{"formula": "Cu1 Zn1", "sg": "R-3m, no. 166", "case": "point defect Hf_Zn, +1.5% (111) epitaxial strain, dopant fraction 1/16", "xc": "PET-MAD-S 1.6 (machine-learned potential)", "substitution energy E_sub [eV]": 0.57}
{"formula": "Mg5ZnGa2", "sg": "P63/mmc", "case": "Ca substituting for Mg (4-fold site), 1 in 30", "xc": "GGA-PBEsol", "substitution energy E_sub [eV]": -0.29}
{"formula": "(010) As1 Rh1 Te1 surface", "sg": "Pca2₁, no. 29", "case": "12.3 Å thick", "xc": "HSE", "average distance from each atom to its closest neighbor [Å]": 2.482, "film thickness t from the outermost nuclear positions [Å]": 10.74, "closest atom–atom distance [Å]": 2.372}
{"formula": "Ga1 Si1 Ti6", "sg": "P-6m2, no. 187", "xc": "r²SCAN", "DOS within ~0.4 eV of EF [states/eV per atom]": 0.854}
{"formula": "Co2 Sn13", "sg": "P-1, no. 2", "xc": "vdW-DF3-opt2", "DOS within ~0.4 eV of EF [states/eV per atom]": 0.446}
{"formula": "In1 Ir2 Ti1", "sg": "P4/mmm, no. 123", "case": "neutral point defect Nᵢ, supercell size: 32 atoms, reference: pure elements", "xc": "DFT-LDA", "remark": "doubtful: it includes the strain energy of another functional's geometry", "E_f [eV]": -1.32}
{"formula": "Na4FeO3", "sg": "Cc", "case": "neutral Na vacancy (site 1 of 4), 32-atom cell", "xc": "optPBE-vdW", "total magnetization of the cell [μ_B]": 15, "largest atomic spin magnetic moment [μ_B]": 3.309}
{"formula": "Sc1 Se1 Zr1", "sg": "P4/nmm, no. 129", "xc": "PET-OMat-S (machine-learned potential)", "remark": "without LO-TO splitting", "maximum zone-center phonon frequency (no LO-TO splitting) [1/cm]": 220}
{"formula": "La3 O2 Sn1", "sg": "I4/mmm, no. 139", "case": "point defect P_O, on 1 of 10 sublattice sites", "xc": "r2SCAN+D3(BJ)", "substitution energy E_sub [eV]": 4.71}
{"formula": "Ge3 Sn1", "sg": "Pmm2, no. 25", "xc": "PET-OMat-S (machine-learned potential)", "E_form [eV/atom]": 0.04}
{"formula": "Fe3 Ga3 Hf1 Ir1 Rh2 Ti2", "sg": "Cm, no. 8", "xc": "HISS", "calculated E_gap [eV]": 1.38}
{"formula": "Li2IrCl6", "sg": "R-3", "xc": "vdW-DF", "remark": "doubtful: it includes the strain energy of another functional's geometry", "E_form [eV/atom]": -1.27}
{"formula": "Hf3Zr3CoSb2", "sg": "P-62m", "case": "neutral Zr vacancy, 27-atom cell", "xc": "GGA-PBEsol", "DOS within ~0.4 eV of EF [states/eV per atom]": 0.927}
{"formula": "As2 La3 P1", "sg": "Immm, no. 71", "xc": "PET-MAD-S 1.6 (machine-learned potential)", "cell volume per atom [Å³ per atom]": 28.5}
{"formula": "H4 I1 P1", "sg": "P4/nmm, no. 129", "case": "point defect Sn_P, on 1 of 8 sublattice sites", "xc": "SCAN+rVV10", "total magnetization of the cell [μ_B]": 0.999, "largest atomic spin magnetic moment [μ_B]": 0.080}
{"formula": "Fe2 N1 Ni1 Zn1", "sg": "P4/mmm, no. 123", "case": "neutral point defect Vac_Ni, supercell size: 30 atoms, reference: pure elements", "xc": "HSE", "remark": "doubtful: it includes the strain energy of another functional's geometry", "E_f [eV]": 1.29}
{"formula": "Ca1 O3 Pd1", "sg": "P6₃22, no. 182", "xc": "DFT-LDA", "remark": "doubtful", "hole effective mass (harmonic mean over directions) [m_0]": 2.785}
{"formula": "(100) Ag3 Te1 surface", "sg": "I4/mmm, no. 139", "case": "6.4 Å thick", "xc": "PET-OMAD-S (machine-learned potential)", "surface energy σ [J m⁻²]": 0.69}
{"formula": "Nb2GaC MAX phase", "sg": "P63/mmc", "case": "O substituting for C, 1 in 8", "xc": "r²SCAN", "substitution energy E_sub [eV]": -1.15}
{"formula": "Au2HgSiSTeSe2", "sg": "Cm", "xc": "r²SCAN", "remark": "doubtful: it relaxed to a cell whose proportions differ from the given one's by over 8%", "conduction-band effective mass [m_0]": 0.47}
{"formula": "Nb1 O10 Ta2 V1", "sg": "Amm2, no. 38", "case": "point defect Ti_Ta (site 1 of 2), on 1 of 4 sublattice sites", "xc": "OFR2", "total magnetization of the cell [μ_B]": 1, "largest atomic spin magnetic moment [μ_B]": 0.109}
{"formula": "SnSi5C2Ge4", "sg": "P1", "case": "neutral Ge vacancy (site 2 of 4), 24-atom cell", "xc": "GGA-PBEsol", "DOS within ~0.4 eV of EF [states/eV per atom]": 0.230}
{"formula": "Al1 Ta1 Ti1 W1", "case": "(110)-oriented film, roughly 12 angstroms thick", "xc": "HSE", "DOS within ~0.2 eV of EF [states/eV per atom]": 0.485}
{"formula": "Al2 Au1 Zr1", "sg": "P4/mmm, no. 123", "case": "neutral point defect Al_Au, supercell size: 32 atoms, reference: pure elements", "xc": "r²SCAN", "E_f [eV]": -0.12}